According to HSE06 at r²SCAN's lattice, a substitutional Cl impurity at the As site in zinc-blende gallium(III) arsenide (F-43m) (charge 0, C2v symmetry) has a mean Cl–Ga distance over 2 neighbors of the defect Cl atom in a 64-site cell with one k-point of 2.409 angstrom.